First-principles data

Ca4Pu3ZrN8 (R-3m) by DFT-r2SCAN -> normalized first moment of the occupied N 2p projected density of states about the VBM -2.81 eV
Rb2Ag2UTe4 (C2/m) by r2SCAN+rVV10 -> normalized first moment of the occupied U 5f projected density of states about the VBM -0.76 eV, number of electrons in occupied 5s states per Te atom 1.7, normalized first moment of the occupied Te 5s projected density of states about the VBM -10.81 eV, number of electrons in occupied 5p states per Te atom 4.7, normalized first moment of the occupied Te 5p projected density of states about the VBM -2.28 eV
BaCe2CuSe5 (I4/mcm) by r2SCAN+rVV10 -> normalized first moment of the occupied Cu 3d projected density of states about the VBM -2.09 eV, number of electrons in occupied 4p states per Se atom 4.7, normalized first moment of the occupied Se 4p projected density of states about the VBM -2.64 eV
RbMnUTe3 (P21/m) by r2SCAN+rVV10 -> normalized first moment of the occupied U 5f projected density of states about the VBM -0.72 eV, number of electrons in occupied 5s states per Te atom 1.7, normalized first moment of the occupied Te 5s projected density of states about the VBM -11.55 eV, number of electrons in occupied 5p states per Te atom 4.7, normalized first moment of the occupied Te 5p projected density of states about the VBM -3.11 eV
BaSc3(BO3)4 (R32) by DFT-r2SCAN -> normalized first moment of the occupied O 2p projected density of states about the VBM -2.59 eV
Rb6InS4 (P63mc) by r2SCAN+rVV10 -> normalized first moment of the occupied S 3p projected density of states about the VBM -3.69 eV
Li3AgNp2Se6 (C2/m) by DFT-r2SCAN -> normalized first moment of the occupied Se 4p projected density of states about the VBM -2.21 eV
Li2UNpN4 (I-4m2) by DFT-r2SCAN -> normalized first moment of the occupied Np 5f projected density of states about the VBM -0.99 eV, normalized first moment of the occupied N 2p projected density of states about the VBM -3.07 eV
KMgPaTe3 (P21/m) by r2SCAN+rVV10 -> normalized first moment of the occupied K 3p projected density of states about the VBM -15.16 eV, normalized first moment of the occupied Pa 5f projected density of states about the VBM -0.87 eV, normalized first moment of the occupied Te 5s projected density of states about the VBM -11.52 eV, normalized first moment of the occupied Te 5p projected density of states about the VBM -3.08 eV
NpHBr2 (P63/mmc) by r2SCAN+rVV10 -> normalized first moment of the occupied Br 4p projected density of states about the VBM -3.62 eV
K2Cr2UTe6 (C2/m) by r2SCAN+rVV10 -> normalized first moment of the occupied U 5f projected density of states about the VBM -0.55 eV, number of electrons in occupied 5s states per Te atom 1.8, normalized first moment of the occupied Te 5s projected density of states about the VBM -10.72 eV, number of electrons in occupied 5p states per Te atom 4.6, normalized first moment of the occupied Te 5p projected density of states about the VBM -2.31 eV
Sr5As3 (P63/mcm) by r2SCAN+rVV10 -> normalized first moment of the occupied As 4s projected density of states about the VBM -10.04 eV, normalized first moment of the occupied As 4p projected density of states about the VBM -2.00 eV
La3TaN4 (Pmn21) by DFT-r2SCAN -> normalized first moment of the occupied N 2p projected density of states about the VBM -3.93 eV